[r2SCAN] VPdCu [P4/nmm]: spectral extent of optical hyperbolicity = 0.00 eV, average interband contribution to Im(ε) in the 800–2500 nm range = 46
[r2SCAN] LaCu11Ga [C2/m]: spectral extent of optical hyperbolicity = 0.00 eV, average interband contribution to Im(ε) in the 800–2500 nm range = 60
[r2SCAN] Mg3PdCu2 [P-3m1]: spectral extent of optical hyperbolicity = 0.00 eV, average interband contribution to Im(ε) in the 800–2500 nm range = 16
[r2SCAN] La6PtZn5 [Cmmm]: spectral extent of optical hyperbolicity = 0.00 eV, average interband contribution to Im(ε) in the 800–2500 nm range = 38
[r2SCAN] La2Cu7Al3 [P2/m]: spectral extent of optical hyperbolicity = 0.00 eV, average interband contribution to Im(ε) in the 800–2500 nm range = 44
[r2SCAN] Mg3Zn2Ga9 [Immm]: spectral extent of optical hyperbolicity = 0.00 eV, average interband contribution to Im(ε) in the 800–2500 nm range = 69
[r2SCAN] Ti4Nb4Ru [Fmmm]: spectral extent of optical hyperbolicity = 0.00 eV, average interband contribution to Im(ε) in the 800–2500 nm range = 62
[r2SCAN] Ni6CuZn5 [Immm]: spectral extent of optical hyperbolicity = 0.00 eV, average interband contribution to Im(ε) in the 800–2500 nm range = 25